HSE06 on r²SCAN geometries run on amorphous InGaZnO4 of low density (5.24 g/cm³), In atom (with a share of the trapped electrons; neighbours O at 2.08, 2.12 and 2.15 Å; nearest metal In at 2.96 Å; 5.43 Å from the defect) at interstitial H (charge -1; as a hydroxyl; nearest metals Ga at 2.5 Å, In at 2.6 Å, Zn at 2.8 Å, In at 3.0 Å and In at 3.1 Å) (remark: such values missed their lab check, which had only other elements; a learned potential made the glass; metals trap two of the electrons, and in HSE06 such forms are almost never as stable as charge +1) finished: quadrupole coupling C_Q of ¹¹⁵In = -273 MHz, field-gradient asymmetry η = 0.30